First-principles data

| compound | symmetry | system | method | formation energy of a surface Se vacancy [eV] |
|---|---|---|---|---|
| 1T-hafnium diselenide | P-3m1, no. 164 | element: Se | r2SCAN+rVV10 | 4.06 |